Calculated properties

PET-MAD-S 1.6 (machine-learned potential) gives zincblende ZnSe [F-43m] (ε_biax = +2% in the (110) plane, all other strains zero) an elastic strain energy of 7.930 meV atom⁻¹ and a ⟨σ∥⟩ (tension positive) of 2.662 GPa.

r2SCAN gives orthorhombic Ge2N2O [Cmc21] (under uniaxial strain of -2% in the [010] direction) an elastic strain energy of 2.524 meV atom⁻¹ and a σ (uniaxial, tension positive) of -2.902 GPa.

MACE-MPA-0 (machine-learned potential) predicts that NiAs-type NbS ((10-10) in-plane biaxial strain of +3%) has an elastic strain energy of 26.37 meV atom⁻¹ and a ⟨σ∥⟩ (tension positive) of 8.873 GPa.

r2SCAN gives chalcopyrite CdSiP2 (ε_biax = -1.5% in the (001) plane, all other strains zero) an elastic strain energy of 6.097 meV atom⁻¹ and a ⟨σ∥⟩ (tension positive) of -3.007 GPa.

r2SCAN predicts that monoclinic B3PAsSb [Cm] (under uniaxial strain of -1.6% in the [100] direction) has an elastic strain energy of 3.880 meV atom⁻¹ and a σ (uniaxial, tension positive) of -5.399 GPa.

r2SCAN+D3(BJ)-ATM predicts that wurtzite CdS [P63mc] (uniaxial [0001] strain of +2%, laterally clamped) has an elastic strain energy of 2.944 meV atom⁻¹ and a σ (uniaxial, tension positive) of 1.868 GPa.

LDA predicts that tetragonal Cu2HgI4 (uniaxial [001] strain of +3%, laterally clamped) has an elastic strain energy of 2.357 meV atom⁻¹ and a σ (uniaxial, tension positive) of 0.787 GPa.

PET-OMAD-S+D3(BJ) (machine-learned potential) gives triclinic Cu2ZnSnS3Se [P1] (under uniaxial strain of +1% in the [010] direction) an elastic strain energy of 0.251 meV atom⁻¹ and a σ (uniaxial, tension positive) of 0.423 GPa.

MACE-MPA-0 (machine-learned potential) gives MoNiAl2 [Fm-3m] (+3% biaxial strain in the (001) plane) an elastic strain energy of 14.24 meV atom⁻¹ and a ⟨σ∥⟩ (tension positive) of 5.800 GPa.

PBEsol+D3(BJ) gives chalcopyrite CuGaTe2 (under uniaxial strain of +3% in the [110] direction) an elastic strain energy of 5.134 meV atom⁻¹ and a σ (uniaxial, tension positive) of 2.119 GPa.

PBEsol gives trigonal Ag3PO4 [P-3m1] (under uniaxial strain of -0.5% in the [11-20] direction) an elastic strain energy of 0.072 meV atom⁻¹ and a σ (uniaxial, tension positive) of -0.352 GPa.

PET-MAD-S 1.6 (machine-learned potential) gives Ga3BP4 [R3m] (-2% uniaxial strain along [0001]) an elastic strain energy of 4.560 meV atom⁻¹ and a σ (uniaxial, tension positive) of -4.047 GPa.

PBEsol gives Ga3AlN4 [P-43m] (+2.4% biaxial strain in the (001) plane, other dimensions held) an elastic strain energy of 15.83 meV atom⁻¹ and a ⟨σ∥⟩ (tension positive) of 9.204 GPa.

CHGNet 0.3.0+D3(BJ) (machine-learned potential) predicts that γ-TaNO ((001) in-plane biaxial strain of -2.4%) has an elastic strain energy of 17.74 meV atom⁻¹ and a ⟨σ∥⟩ (tension positive) of -9.126 GPa.

PBEsol gives B1 SrO (ε_biax = +2.4% in the (110) plane, all other strains zero) an elastic strain energy of 12.49 meV atom⁻¹ and a ⟨σ∥⟩ (tension positive) of 4.857 GPa.

PET-OMat-S (machine-learned potential) predicts that rhombohedral Pt2NiCuAl2 [R3m] (under +6.75% shear between [1-100] and [11-20]) has an elastic strain energy of 2.362 meV atom⁻¹ and a shear stress τ of 0.659 GPa.

PBEsol gives hexagonal YSi2 (under uniaxial strain of +1.6% in the [0001] direction) (remark: doubtful) an elastic strain energy of 1.846 meV atom⁻¹.

r2SCAN+D4 predicts that Rh2O3(II)-type In2O3 (uniaxial [010] strain of +1.5%, laterally clamped) has an elastic strain energy of 2.564 meV atom⁻¹ and a σ (uniaxial, tension positive) of 4.431 GPa.

r2SCAN+D3(BJ)-ATM predicts that trigonal InGa7Se6S2 [P3m1] (under uniaxial strain of -1% in the [11-20] direction) has an elastic strain energy of 0.731 meV atom⁻¹ and a σ (uniaxial, tension positive) of -0.965 GPa.

r2SCAN+SOC predicts that CaZrGeO5 [C2/c] (-0.8% biaxial strain in the (001) plane) has an elastic strain energy of 1.150 meV atom⁻¹ and a ⟨σ∥⟩ (tension positive) of -1.736 GPa.

vdW-DF3-opt2 predicts that monoclinic In2PbGeTe2 [Cm] ((001) in-plane biaxial strain of +3%) has an elastic strain energy of 10.35 meV atom⁻¹ and a ⟨σ∥⟩ (tension positive) of 1.667 GPa.

SevenNet-l3i5 (machine-learned potential) gives rhombohedral Mg4ZnSe5 [R3m] (under uniaxial strain of -1.5% in the [1-100] direction) an elastic strain energy of 0.889 meV atom⁻¹ and a σ (uniaxial, tension positive) of -0.700 GPa.

r2SCAN+rVV10 gives rhombohedral LiScPb2O6 [R3] (under uniaxial strain of +0.8% in the [11-20] direction) an elastic strain energy of 0.377 meV atom⁻¹ and a σ (uniaxial, tension positive) of 1.219 GPa.

PBEsol predicts that cubic Li3N [Pm-3m] (under uniaxial strain of -1.5% in the [001] direction) has an elastic strain energy of 1.454 meV atom⁻¹ and a σ (uniaxial, tension positive) of -1.805 GPa.

rev-vdW-DF2 gives orthorhombic Pt2SeS [Fmmm] (under uniaxial strain of -0.75% in the [100] direction) an elastic strain energy of 0.401 meV atom⁻¹ and a σ (uniaxial, tension positive) of -0.861 GPa.

r2SCAN gives monoclinic Mg2SnPbS2Se2 [Cm] (under uniaxial strain of +1% in the [001] direction) an elastic strain energy of 0.394 meV atom⁻¹ and a σ (uniaxial, tension positive) of 0.559 GPa.

r2SCAN gives monoclinic BaNbP2O8 [C2/m] (uniaxial [100] strain of +2.25%, laterally clamped) an elastic strain energy of 1.601 meV atom⁻¹ and a σ (uniaxial, tension positive) of 1.605 GPa.

N12 predicts that monoclinic SrCa5O6 [C2/m] (ε_biax = -1.5% in the (001) plane, all other strains zero) has an elastic strain energy of 6.242 meV atom⁻¹ and a ⟨σ∥⟩ (tension positive) of -4.375 GPa.

optB88-vdW predicts that CrB-type YGe [Cmcm] (-2.4% uniaxial strain along [100]) (remark: doubtful) has an elastic strain energy of 4.066 meV atom⁻¹.

rev-vdW-DF2 gives CdI2-type HfSe2 (uniaxial [11-20] strain of -1.5%, laterally clamped) an elastic strain energy of 2.220 meV atom⁻¹ and a σ (uniaxial, tension positive) of -1.865 GPa.

r2SCAN gives cubic LiScNiSi [F-43m] ((001) in-plane biaxial strain of -1.2%) an elastic strain energy of 2.753 meV atom⁻¹ and a ⟨σ∥⟩ (tension positive) of -2.856 GPa.

EAM (force field) gives L10 NiFe (ε_biax = +1.5% in the (110) plane, all other strains zero) an elastic strain energy of 10.12 meV atom⁻¹ and a ⟨σ∥⟩ (tension positive) of 9.597 GPa.